Computed values

r2SCAN+D3(BJ) predicts that a Sb-on-Te substitution (site 4 of 4) in HgTe4Zn3 in R3m (sublattice concentration 1/16) (remark: doubtful: it includes the strain energy of another functional's geometry) has a substitutional energy of 1.48 eV.
r²SCAN predicts that a Nb-on-Ta substitution in C2N2TaTi3 in R-3m (sublattice concentration 1/4) has a substitutional energy of 0.19 eV.
PET-OMat-S (machine-learned potential) gives a Nb-on-Ta substitution in a sheet of HfS3SeTa (sublattice concentration 1/6) a substitutional energy of 0.04 eV.
MACE-MPA-0 (machine-learned potential) predicts that a Ge-on-Al substitution in Al4Ir3Rh in I4/mmm (sublattice concentration 1/16) has a substitutional energy of 1.94 eV.
GGA-PBEsol gives a F-on-O substitution in Bi3OSe3 in P6_3/m (sublattice concentration 1/4) a substitutional energy of -0.23 eV.
GGA-PBEsol predicts that Rh substituting for Ga (site 2 of 2) in monoclinic Ga2S3 in Cc (1 in 12) has a substitutional energy of 2.80 eV.
PET-MAD-S 1.6 (machine-learned potential) predicts that Cd substituting for Al (site 2 of 3) in InGaAl3P5 in P1 (1 in 12) has a substitutional energy of 1.49 eV.
HSE predicts that Ag substituting for Pd (next to 4 Hf and 8 Pd) in HfPd6Al in P4/mmm (1 in 24) has a substitutional energy of 0.98 eV.